Within WC, C1 Mo1 N1 Nb1 (P3m1) (under biaxial strain of -2.4% in the (0001) plane) is found to have a density of states within about 0.2 eV of the Fermi level of 0.249 states/eV per atom.
Au1 Mg2 Ni1 (P4/mmm) (+1% equibiaxial strain in (110), other strain components zero) was studied in revPBE, where its density of states within about 0.2 eV of the Fermi level equals 0.461 states/eV per atom and its mean Fermi velocity equals 6.572 10⁵ m/s.
Within PBE, Co2PtSi6 (Immm) is found to have a density of states within about 0.2 eV of the Fermi level of 0.277 states/eV per atom.
Au2 Na1 (Fd-3m) (under 10 GPa pressure) was studied in PBEsol (remark: doubtful), where its density of states within about 0.2 eV of the Fermi level equals 0.211 states/eV per atom.
Within revPBE, dhcp aluminum (P63/mmc) (+3% equibiaxial strain in (0001), other strain components zero) is found to have a density of states within about 0.2 eV of the Fermi level of 0.434 states/eV per atom, a mean Fermi velocity of 12.79 10⁵ m/s, an energy relative to the unstrained cell of 15.71 meV/atom and a mean in-plane stress, positive in tension of 4.518 GPa.
Al1 As2 Ga3 Sb2 (P3m1) was studied in SCAN, where its density of states within about 0.2 eV of the Fermi level equals 0.019 states/eV per atom.
Nb2Ta3Ru3 (R-3m) was studied in PBE, where its density of states within about 0.2 eV of the Fermi level equals 0.976 states/eV per atom.
Within LDA+SOC, 1T-platinum ditelluride is found to have a density of states within about 0.2 eV of the Fermi level of 0.462 states/eV per atom and a mean Fermi velocity of 5.376 10⁵ m/s.
Within PBE, Ni2In3 (P-3m1) is found to have a density of states within about 0.2 eV of the Fermi level of 0.369 states/eV per atom.
LiGaTi2O6 (P4/mmm) was studied in r2SCAN, where its density of states within about 0.2 eV of the Fermi level equals 0.250 states/eV per atom.
Hf1 Mg1 Ta2 (Pmm2) (under 8 GPa pressure) was studied in SCAN, where its density of states within about 0.2 eV of the Fermi level equals 0.865 states/eV per atom.
Hf1 Si2 Ti1 (P21/m) (under uniaxial strain of -0.8% in the [001] direction) was studied in PBEsol, where its density of states within about 0.2 eV of the Fermi level equals 0.268 states/eV per atom, its energy relative to the unstrained cell equals 0.556 meV/atom and its uniaxial stress, positive in tension equals -1.436 GPa.
O1 P2 Se2 (P4/nmm) (same cell size and shape as As2OSe2) was studied in r²SCAN+rVV10 (remark: doubtful), where its density of states within about 0.2 eV of the Fermi level equals 0.084 states/eV per atom.
C2 Nb1 Ta1 (P4/mmm) was studied in WC, where its density of states within about 0.2 eV of the Fermi level equals 0.337 states/eV per atom and its mean Fermi velocity equals 8.581 10⁵ m/s.
Within PBE, TaRu2 (Fd-3m) is found to have a density of states within about 0.2 eV of the Fermi level of 1.241 states/eV per atom.
Within PBEsol, Cu2 Ga1 Ir1 (Fm-3m) (under 15 GPa pressure) is found to have a density of states within about 0.2 eV of the Fermi level of 0.419 states/eV per atom and a mean Fermi velocity of 7.156 10⁵ m/s.